Computed values

Crystal & Space group & Case & Theory & Remark & Result \\
\hline
cubic TiAgAl$_2$ & Fm-3m, no. 225 & - & PBEsol+DMFT & - & largest lasting moment of a d shell in the paramagnet 0.660 μB; largest instantaneous moment of a d shell 1.803 μB; mass enhancement of the quasiparticles 1.516 \\
tetragonal PrMn$_2$GeSi & I4mm, no. 107 & - & PBEsol+DMFT & - & largest lasting moment of a d shell in the paramagnet 2.017 μB; largest instantaneous moment of a d shell 2.675 μB \\
orthorhombic CuPSe & Pmn2$_1$, no. 31 & - & PBEsol+DMFT & - & largest lasting moment of a d shell in the paramagnet 0.016 μB; largest instantaneous moment of a d shell 0.483 μB; mass enhancement of the quasiparticles 1.007 \\
tetragonal Ti$_4$RhCu$_3$ & P4mm, no. 99 & - & PBEsol+DMFT & - & largest lasting moment of a d shell in the paramagnet 0.142 μB; largest instantaneous moment of a d shell 1.669 μB; mass enhancement of the quasiparticles 1.144 \\
tetragonal TiZr$_2$ & I4/mmm, no. 139 & keeping the HfZr$_2$ lattice & PBEsol+DMFT & - & largest lasting moment of a d shell in the paramagnet 0.218 μB; largest instantaneous moment of a d shell 1.665 μB; mass enhancement of the quasiparticles 1.071 \\
Mn2CdHgS3Se & Pm & on the lattice of Zn2CdHgS3Se & PBEsol+DMFT & - & largest lasting moment of a d shell in the paramagnet 4.777 μB; largest instantaneous moment of a d shell 4.800 μB \\
YMn2Cu & R3m & - & PBEsol+DMFT & - & largest lasting moment of a d shell in the paramagnet 0.364 μB; largest instantaneous moment of a d shell 2.112 μB; mass enhancement of the quasiparticles 1.433 \\
V4Fe5CoAl2 & I4/mmm & - & PBEsol+DMFT & - & largest lasting moment of a d shell in the paramagnet 0.923 μB; largest instantaneous moment of a d shell 1.839 μB \\
AlB2-type niobium diboride & - & - & PBEsol+DMFT & - & largest lasting moment of a d shell in the paramagnet 0.073 μB; largest instantaneous moment of a d shell 1.677 μB; mass enhancement of the quasiparticles 1.062 \\
BaRh2Zn & R-3m & - & PBEsol+DMFT & - & largest lasting moment of a d shell in the paramagnet 0.111 μB; largest instantaneous moment of a d shell 1.100 μB; mass enhancement of the quasiparticles 1.234 \\
CaNi4O8 & R-3m & - & PBEsol+DMFT & - & largest lasting moment of a d shell in the paramagnet 1.732 μB; largest instantaneous moment of a d shell 1.811 μB \\
Ru2Al3 & I4/mmm & - & PBEsol+DMFT & - & largest lasting moment of a d shell in the paramagnet 0.069 μB; largest instantaneous moment of a d shell 1.364 μB; mass enhancement of the quasiparticles 1.079 \\
Mn3FeRh2 & P4/mmm & - & PBEsol+DMFT & - & largest lasting moment of a d shell in the paramagnet 3.789 μB; largest instantaneous moment of a d shell 3.917 μB \\
cubic Pb$_2$FeNbO$_6$ & Fm-3m, no. 225 & - & PBEsol+DMFT & not the ground state & largest lasting moment of a d shell in the paramagnet 4.677 μB; largest instantaneous moment of a d shell 4.707 μB \\
tetragonal ZrWCoSi$_2$ & I-4m2, no. 119 & -1.5% isotropic strain within the (110) plane & PBEsol+DMFT & - & largest lasting moment of a d shell in the paramagnet 0.557 μB; largest instantaneous moment of a d shell 1.501 μB; mass enhancement of the quasiparticles 1.470 \\
tetragonal SrNiZnGe$_2$ & I4mm, no. 107 & - & PBEsol+DMFT & - & largest lasting moment of a d shell in the paramagnet 0.019 μB; largest instantaneous moment of a d shell 0.957 μB; mass enhancement of the quasiparticles 1.078 \\
orthorhombic LaRhC$_2$ & Amm2, no. 38 & - & PBEsol+DMFT & - & largest lasting moment of a d shell in the paramagnet 0.023 μB; largest instantaneous moment of a d shell 1.252 μB; mass enhancement of the quasiparticles 1.044 \\
ZrTiAu8 & P4/m & - & PBEsol+DMFT & - & largest lasting moment of a d shell in the paramagnet 0.381 μB; largest instantaneous moment of a d shell 1.685 μB; mass enhancement of the quasiparticles 1.223 \\
tetragonal ZrNbAs & I4/mmm, no. 139 & -1.6% isotropic strain within the (001) plane & PBEsol+DMFT & - & largest lasting moment of a d shell in the paramagnet 0.038 μB; largest instantaneous moment of a d shell 1.687 μB; mass enhancement of the quasiparticles 1.038 \\
hexagonal TiTaAlN & P-6m2, no. 187 & - & PBEsol+DMFT & - & largest lasting moment of a d shell in the paramagnet 0.122 μB; largest instantaneous moment of a d shell 1.562 μB; mass enhancement of the quasiparticles 1.106 \\
cubic Ta$_3$Ni & Pm-3n, no. 223 & - & PBEsol+DMFT & - & largest lasting moment of a d shell in the paramagnet 0.068 μB; largest instantaneous moment of a d shell 1.092 μB; mass enhancement of the quasiparticles 1.075 \\
tetragonal Hf$_2$RuZn & P4/mmm, no. 123 & - & PBEsol+DMFT & - & largest lasting moment of a d shell in the paramagnet 0.027 μB; largest instantaneous moment of a d shell 1.470 μB; mass enhancement of the quasiparticles 1.040 \\
hexagonal Ru$_6$ZnGaSn$_4$ & P6/mmm, no. 191 & - & PBEsol+DMFT & - & largest lasting moment of a d shell in the paramagnet 0.411 μB; largest instantaneous moment of a d shell 1.535 μB; mass enhancement of the quasiparticles 1.446 \\
cubic TiGa$_3$N$_4$ & Pm-3m, no. 221 & - & PBEsol+DMFT & - & largest lasting moment of a d shell in the paramagnet 0.286 μB; largest instantaneous moment of a d shell 1.385 μB; mass enhancement of the quasiparticles 1.456 \\
trigonal Ba$_3$Fe$_2$PbO$_9$ & P-3m1, no. 164 & - & PBEsol+DMFT & not the ground state & largest lasting moment of a d shell in the paramagnet 3.811 μB; largest instantaneous moment of a d shell 3.966 μB \\
RhNi2Mg3 & P4/mmm & - & PBEsol+DMFT & - & largest lasting moment of a d shell in the paramagnet 0.056 μB; largest instantaneous moment of a d shell 0.963 μB; mass enhancement of the quasiparticles 1.212 \\
rhombohedral HfNbC$_2$ & R-3m, no. 166 & - & PBEsol+DMFT & - & largest lasting moment of a d shell in the paramagnet 0.048 μB; largest instantaneous moment of a d shell 1.647 μB; mass enhancement of the quasiparticles 1.040 \\
orthorhombic Y$_2$Ni$_2$Ga & Immm, no. 71 & - & PBEsol+DMFT & - & largest lasting moment of a d shell in the paramagnet 0.049 μB; largest instantaneous moment of a d shell 1.011 μB; mass enhancement of the quasiparticles 1.157 \\
tetragonal Cs$_2$RuClBr$_5$ & I4mm, no. 107 & - & PBEsol+DMFT & - & largest lasting moment of a d shell in the paramagnet 1.738 μB; largest instantaneous moment of a d shell 2.132 μB \\
monoclinic ZrTiSi$_4$ & C2/m, no. 12 & - & PBEsol+DMFT & - & largest lasting moment of a d shell in the paramagnet 0.124 μB; largest instantaneous moment of a d shell 1.627 μB; mass enhancement of the quasiparticles 1.053 \\
tetragonal Sc$_2$MnFeAu$_8$ & I4/mmm, no. 139 & - & PBEsol+DMFT & - & largest lasting moment of a d shell in the paramagnet 3.878 μB; largest instantaneous moment of a d shell 3.967 μB \\
KVBr6 & C2/m & - & PBEsol+DMFT & - & largest lasting moment of a d shell in the paramagnet 0.128 μB; largest instantaneous moment of a d shell 1.658 μB \\